[ωB97M-V//r²SCAN+rVV10] α-cristobalite SiO2(101) with 4.9 Si-CH3 per nm², etch step (*O)3Si(CH3) + HF(g) → (*O)3SiF + CH4(g) (HF replacing CH3), periodic surface cell, 1.63 nm² in area (remark: r2SCAN+rVV10 missed its lab check on barriers): Ea from the adsorbed state = 2.08 eV, transition state energy with respect to the separated reactants = 1.66 eV, Ea,rev (from the adsorbed products) = 3.33 eV
[r²SCAN+rVV10] amorphous HfO2 with 6.7 F per nm², reaction BuSH → SBu* + H* (by S-H scission; BuSH = butanethiol), 1.19 nm² cell (remark: this method missed its lab check on barriers; includes a rearrangement of the surface; one patch of a glass that a learned potential made; the slab has a lower form): activation barrier relative to the adsorbed state = 0.85 eV
[ωB97M-V//r²SCAN+rVV10] Si(110) at 1 ML H coverage (one H on every top-layer Si), reaction Si-H* + SiH3Cl → Si-Cl* + SiH4, 1.25 nm² of surface per supercell (remark: r2SCAN+rVV10 missed its lab check on barriers): activation barrier relative to the adsorbed state = 2.04 eV, ETS relative to the separated reactants = 1.77 eV
[optB88-vdW//r²SCAN+rVV10] amorphous Si3N4 with 4.3 NH2 and 4.3 NH per nm², reaction N-H* + Ru(EtCp)(dmpd) → N-Ru(dmpd)* + EtCpH (Ru(EtCp)(dmpd) = (2,4-dimethylpentadienyl)(ethylcyclopentadienyl)ruthenium), 1.16 nm² cell (remark: r2SCAN+rVV10 missed its lab check on barriers; crowded by its periodic images; its edge-sharing tetrahedra may be unusually reactive; one patch of a glass that a learned potential made; the slab has a lower form): activation barrier relative to the adsorbed state = 1.95 eV, ETS relative to the separated reactants = 0.83 eV
[rev-vdW-DF2//r²SCAN+rVV10] a-Al2O3 slab with 7.2 surface OH per nm², reaction O-H* + Ru(tmm)(CO)3 → O-Ru(CO)3(tmm·H)* (Ru(tmm)(CO)3 = tricarbonyl(trimethylenemethane)ruthenium), 1.11 nm² of surface per supercell (remark: r2SCAN+rVV10 missed its lab check on barriers; a lower path may exist; one patch of a glass that a learned potential made; the slab has a lower form): activation barrier relative to the adsorbed state = 1.00 eV, ETS relative to the separated reactants = 0.33 eV
[RPBE//r²SCAN+rVV10] pristine tetragonal SrTiO3(001) with SrO termination, etch step CH3F(g) → CH3 (on 1 O) + F (on 2 Sr) (CH3F breaking its C-F bond), periodic surface cell, 1.21 nm² in area (remark: not checked against measurements): Ea from the adsorbed state = 1.87 eV, transition state energy with respect to the separated reactants = 1.85 eV, reverse activation energy = 3.19 eV
[optB88-vdW//r²SCAN+rVV10] AlN(0001) with 0.75 ML NH2 + 0.25 ML NH3 on the surface Al atoms, reaction N-H* + Ru(acac)3 → N-Ru(acac)2* + Hacac (Ru(acac)3 = tris(acetylacetonato)ruthenium), 1.00 nm² of surface per supercell (remark: r2SCAN+rVV10 missed its lab check on barriers; a higher saddle may lie on the way; crowded by its periodic images; the polar slab has an unscreened field): activation barrier relative to the adsorbed state = 1.13 eV, ETS relative to the separated reactants = 0.01 eV
[HSE06-D3(BJ)//r²SCAN+rVV10] otherwise H-covered 4H-SiC(000-1) with bilayer steps, reaction CH3* → CH2* + H* (decomposition of an adsorbed fragment; the group's H moves to a surface Si atom that is two bonds from its site) at two neighbouring atoms of a step's edge (Si-CH3 and bare Si), 2.62 nm² cell (remark: r2SCAN+rVV10 missed its lab check on barriers): activation energy = 1.43 eV, reverse activation energy = 0.93 eV
[HSE06-D3(BJ)//r²SCAN+rVV10] Cu2O(100) model of the Cu native oxide, with 5.6 bridging OH sites per nm², reaction O-H* + Si(nPr)(OMe)3 → O-Si(nPr)(OMe)2* + MeOH (Si(nPr)(OMe)3 = trimethoxy(propyl)silane), 1.43 nm² of surface per supercell (remark: r2SCAN+rVV10 missed its lab check on barriers): activation barrier relative to the adsorbed state = 1.07 eV, ETS relative to the separated reactants = -0.13 eV
[r²SCAN+rVV10] GaN(10-10) passivated with a single OH on every outermost Ga and a single H on every outermost N, etch step *Ga + *OH + HF(g) + HF(g) → *Ga-F + HF(g) + H2O(g) (HF turning OH into H2O, with a second HF as the proton's relay), simulation box with 0.99 nm² in-plane area (remark: not checked against measurements; a higher saddle may lie on the way; the saddle covers only a later part of the step): ΔE‡ relative to the initial state of the path = 0.10 eV, TS energy relative to isolated reactants = -1.45 eV, effective activation energy Ea,eff (largest rise from any state to any subsequent state, desorption included) = 1.31 eV
[PBE0-D3(BJ) on r²SCAN+rVV10 geometries] amorphous Hf2Si2O5N2, reaction Si-O + H2O → Si-OH + H-O of one molecule with one Si-O bond, at the bond with the lowest transition state found (remark: barely checked against measurements; a learned potential made the glass; probably about 0.2 eV too low, to judge by coupled cluster on molecules; the search is unsure in glasses with a metal; the attacked bond doesn't fully break; includes the molecule's move from another atom, where it may react more easily): transition-state energy above the molecule's lowest state beside the bond = 0.77 eV
[rev-vdW-DF2//r²SCAN+rVV10] 2×1-reconstructed clean Ge(001) surface at −3.0% biaxial in-plane strain, reaction SiHCl3(g) → SiHCl2* + Cl* (dissociative adsorption; the two halves go to the two atoms of one dimer) at whichever two nearby dimer atoms give the lowest path (bare Ge and bare Ge), slab model with a 2.41 nm² lateral cell (remark: r2SCAN+rVV10 missed its lab check on barriers): Ea from the adsorbed state = 0.44 eV, ETS relative to separated reactants = 0.09 eV, reverse activation energy = 1.42 eV, effective energy barrier (largest climb from any state to any later state on the path) = 0.44 eV
[PBE0-D3(BJ) on r²SCAN+rVV10 geometries] amorphous SiBCN network in which 8% of the atoms are hydrogen (simulation cell Si28B24N54C8H10), reaction Si-C + NH3 → Si-NH2 + H-C of one molecule with one Si-C bond, one bond chosen as representative, 1.88 Å long, coordination 3 N + 1 C at the attacked Si and 1 B + 3 Si at the leaving C, angles to the bond at that C 77°, 99°, 115° (remark: barely checked against measurements; the glass is a bond-switching model; other bonds change too; this glass's gap and easiest reactions may be those of defects; probably about 0.2 eV too low, to judge by coupled cluster on molecules; the highest of 2 saddles; the H passes by way of another atom; includes the molecule's move from another atom, where it may react more easily; a higher saddle may lie on the way; the search may have missed a lower form): transition-state energy above the molecule's lowest state beside the bond = 3.87 eV
[PBE0-D3(BJ) on r²SCAN+rVV10 geometries] amorphous-phase Si2N2O, reaction Si-N + NH3 → Si-NH2 + H-N of one molecule with one Si-N bond, mean of representative bonds, n = 3 (remark: barely checked against measurements; a learned potential made the glass; probably about 0.2 eV too low, to judge by coupled cluster on molecules; at some sites the attacked bond doesn't fully break; at some sites a higher saddle may lie on the way; at some sites it includes the molecule's move from another atom, where it may react more easily): transition-state energy above the molecule's lowest state beside the bond = 2.02 eV
[HSE06-D3(BJ)//r²SCAN+rVV10] amorphous MoO3 with 4.1 OH per nm² (a model of molybdenum's native oxide), reaction MoO2Cl2 → MoO2Cl* + Cl*, 1.46 nm² cell (remark: r2SCAN+rVV10 missed its lab check on barriers; a lower path may exist; from a constrained structure, not a true saddle; one patch of a glass that a learned potential made): activation barrier relative to the adsorbed state = 0.49 eV, ETS relative to the separated reactants = -0.33 eV
[HSE06-D3(BJ)//r²SCAN+rVV10] a-TiO2 slab with 4.1 surface OH per nm², reaction C5H7O2* + H2 → Hacac + H* at a full inhibitor layer of acetylacetone (enol) (bound by Hacac + OH* → C5H7O2* + H2O; 2.0 per nm²), 1.46 nm² of surface per supercell (remark: r2SCAN+rVV10 missed its lab check on layers' densities and losses; one patch of a glass that a learned potential made): activation barrier relative to the adsorbed state = 1.58 eV, ETS relative to the separated reactants = 1.43 eV, E(adsorbed products) − E(separated reactants) = 1.36 eV, reaction energy to the fully separated products, referenced to the separated reactants = 2.12 eV, byproduct desorption energy, E_des = 0.76 eV
[rev-vdW-DF2//r²SCAN+rVV10] otherwise H-covered Si(110), reaction BH3(g) → BH2* + H* (dissociative adsorption) at two bonded surface atoms (bare Ge and bare Ge), 1.25 nm² cell (remark: r2SCAN+rVV10 missed its lab check on barriers): Ea from the adsorbed state = 0.13 eV, ETS relative to separated reactants = -0.92 eV, reverse activation energy = 0.32 eV
[r²SCAN+rVV10] clean TiN(100) surface, reaction MoO2Br2 → MoO2Br2* (between the inhibitors) at a full inhibitor layer of aniline (bound by aniline → C6H6N* + ½ H2; 4.5 per nm²), 1.78 nm² of surface per supercell (remark: not checked against measurements; its electronic state is in doubt; the top may be a constrained point on the way into the layer): activation barrier relative to the adsorbed state = 0.85 eV